Calculated properties

LAK predicts that MoPt2Si3 (Pmc21) (+1% uniaxial strain along [100]) has a DOS near EF (about ±0.4 eV) of 0.193 states/eV per atom.

DFT (PBEsol) predicts that monoclinic ordered Ta0.75Nb0.25N (C2/c) has a DOS near EF (about ±0.4 eV) of 0.172 states/eV per atom and an energy per atom referenced to the Imm2 atomic arrangement of -0.685 meV per atom.

PBE+D3(BJ) predicts that trigonal NbMo3Se4Te4 (P3m1) (remark: doubtful) has a DOS near EF (about ±0.4 eV) of 0.290 states/eV per atom.

rev-vdW-DF2 predicts that MoReS3Se (Pmm2) (+1.6% uniaxial strain along [010]) has a DOS near EF (about ±0.4 eV) of 0.434 states/eV per atom, a strain energy Es of 0.546 meV per atom and a stress along the uniaxial loading direction (positive for tension) of 0.686 GPa.

DFT-LDA predicts that orthorhombic TaVO4 (Pmn21) has a DOS near EF (about ±0.4 eV) of 0.416 states/eV per atom, a near-EF spin polarization of 63.47 % and a largest local magnetic moment (spin contribution) of 1.683 μB.

DFT (PBEsol) gives tetragonal Sr3Mn2O7 (I4/mmm) (remark: doubtful) a DOS near EF (about ±0.4 eV) of 0.163 states/eV per atom and a near-EF spin polarization of 84.91 %.

rev-vdW-DF2 gives trigonal Mo3ReS5Se3 (P3m1) (under uniaxial strain of +1.2% in the [11-20] direction) a DOS near EF (about ±0.4 eV) of 0.274 states/eV per atom, a strain energy Es of 1.287 meV per atom and a stress along the uniaxial loading direction (positive for tension) of 1.842 GPa.

r²SCAN+SOC gives trigonal HfTiTa2Nb2C6 (P3m1) (under uniaxial strain of -1.2% in the [0001] direction) a DOS near EF (about ±0.4 eV) of 0.286 states/eV per atom.

r2SCAN meta-GGA gives hexagonal Zr3Mo2Si3 (P63/mcm) a DOS near EF (about ±0.4 eV) of 0.513 states/eV per atom.

DFT (PBE) predicts that monoclinic In4AuAlAs5P (Cm) has a DOS near EF (about ±0.4 eV) of 0.301 states/eV per atom.

r2SCAN meta-GGA gives trigonal ordered ZrSe0.5Te1.5 (P3m1) (constrained to the Mo2SeTe3 lattice) a DOS near EF (about ±0.4 eV) of 0.786 states/eV per atom.

DFT (PBEsol) gives tetragonal MnFeNi6 (P4/mmm) ((110) plane strained biaxially by -2.25%, remaining dimensions unchanged) a DOS near EF (about ±0.4 eV) of 0.906 states/eV per atom, a near-EF spin polarization of -14.29 %, a largest local magnetic moment (spin contribution) of 3.031 μB, a strain energy Es of 18.71 meV per atom and a direction-averaged in-plane stress σip (positive for tension) of -12.80 GPa.